Computed values

## Ni2IrPt2 (R-3m), compare: mixture
DFT-LDA results
LDA-calculated energy gap: 0.00 eV

## LaCo3Al3 (P4/nmm), compare: mixture
DFT-LDA results
LDA-calculated energy gap: 0.00 eV

## Sc18Hf4Zn41 (P3), compare: mixture
DFT-LDA results
LDA-calculated energy gap: 0.00 eV

## Cu3Sb (P63/mmc), compare: elements
DFT-LDA results
LDA-calculated energy gap: 0.00 eV